According to DFT-PBE, AlBiLaO6Sc [No. 146] has a bulk modulus of 141 GPa.
According to DFT-PBE, tetragonal O3W [No. 129] has a computed band gap of 0.60 eV. In experiments on O3W (P21/c), the band gap is 2.7 eV (n-type).
At the PET-MAD-S 1.6 (machine-learned potential) level, ordered Ta0.5Nb0.5P2 [No. 8] (uniaxially strained by +3.6% along [100]) shows a volume of 16.3 Å³/atom.
At the DFT-PBE level, B6Mg2W [No. 191] shows a density of states within about 0.2 eV of the Fermi level of 0.248 states/eV per atom.
According to PET-OMAD-S (machine-learned potential), GeO6Si2 [No. 21] has a volume of 14.7 Å³/atom.
At the GW (G0W0@LDA) level, 2H-WTe2 [P63/mmc] shows a computed band gap of 1.13 eV. Experimentally, WTe2 (1T', 6-layer polytype) has a band gap of 0.06 eV (quantum spin Hall monolayer on bilayer graphene/6H-SiC, scanning tunneling spectroscopy).
According to PET-MAD-S 1.6 (machine-learned potential), Hg2S4SeZn3 [No. 160] has a bulk modulus of 63 GPa.
At the PBE+U level, F7Fe2KNa2 [No. 139] shows a formation energy of -2.78 eV/atom.